First-principles data

crystal  space group  experiment  method  result
fluorite-type cobalt disilicide  No. 225  density 4.95 g/cm³ (cubic)  GGA-PBEsol  crystallographic density D_x 5.10 g/cm^3; DOS at the Fermi level 0.33 per eV per atom
LiAlS2  Pmc21  -  r²SCAN  mean atomic volume 19.7 Å³/atom
LiBePdBr5  No. 8  -  r²SCAN  ε_∞ 4.13
Zr2Ni3Si4  No. 64  -  r²SCAN  net magnetization 0.00 μB/atom